{"compound": "WMoSi4", "space_group": "Cmmm", "system": "(010) surface, 15.6 Å film", "method": "SevenNet-l3i5 (machine-learned potential)", "surface energy σ [J/m^2]": 1.71}
{"compound": "VMoN2", "space_group": "P63/mmc", "system": "(10-10) surface, 4.8 Å film", "method": "PET-OMat-S (machine-learned potential)", "surface energy σ [J/m^2]": 2.12}
{"compound": "ZnInAlO4", "space_group": "R3m", "system": "(11-20) surface, 4.9 Å film", "method": "r2SCAN+D3(BJ)", "surface energy σ [J/m^2]": 1.60}
{"compound": "NiCo", "space_group": "Fd-3m, no. 227", "system": "(001) facet, 5.2 Å thick film", "method": "CHGNet 0.3.0 (machine-learned potential)", "surface energy σ [J/m^2]": 1.86}
{"compound": "PtTiSi2", "space_group": "Pmn21, no. 31", "system": "(100) facet, 8.0 Å thick film", "method": "PET-MAD-S 1.6 (machine-learned potential)", "surface energy σ [J/m^2]": 1.35}
{"compound": "Ta2NbAl9", "space_group": "C2/m", "system": "(100) surface, 20.4 Å film", "method": "PET-OMat-S (machine-learned potential)", "surface energy σ [J/m^2]": 1.62}
{"compound": "ZnPtY", "space_group": "I4mm, no. 107", "system": "(110) facet, 5.0 Å thick film", "method": "DFT-PBEsol", "surface energy σ [J/m^2]": 0.96}
{"compound": "cubic CsO4Cl", "space_group": "F-43m", "system": "(110) surface, 8.6 Å film", "method": "PBE+D3(BJ)", "remark": "doubtful: the cell's symmetry or starting geometry may have kept it from a lower structure", "surface energy σ [J/m^2]": 0.25}